Simulation summary

HSE06@PBE predicts that an isolated sheet of Bi2Sb2Se3Te3 (space group Cm) (layer count 1) (remark: doubtful) has an electron affinity of 4.6 eV.

PBE+D3(BJ) gives a (100)-oriented θ-Al2O3 surface (5.7-Å-thick slab) an electron affinity of 2.5 eV. When Al2O3 (amorphous) is measured, the electron affinity is 3 eV.

revPBE+D3(BJ) predicts that the (001) surface of rock-salt LiBr (space group Fm-3m) (16.2 Å film) has an electron affinity of 1.5 eV.

LDA predicts that a (11-20)-oriented CuPt-ordered AlAs2Ga surface (space group R3m) (8.1-Å-thick slab) has an electron affinity of 4.3 eV.